First-principles data

r2SCAN+SOC predicts that the (0001) surface plane of Au₂Bi₃ intermetallic (space group P6₃/mmc) (13.3 Å slab) (remark: doubtful) has an average DOS within approximately ±0.2 eV of the Fermi level of 0.633 states/eV per atom.
optB88-vdW predicts that a 2D form of PtTeSe₄ (space group P1̄) (2L) (remark: doubtful) has an electron effective mass of 0.45 mₑ.